ordered Mg0.6Zn0.4Te (I-4m2), uniaxially strained by +2.25% along [001]
functional: GGA-PBEsol
remark: without LO-TO splitting
ω_max(Γ): 296 cm⁻¹

Ag2 O4 Si1 Zn1 (I-42m)
functional: r²SCAN+D3(BJ)-ATM
lowest Γ-point phonon frequency excluding acoustic modes (imaginary reported as negative): 25.21 cm⁻¹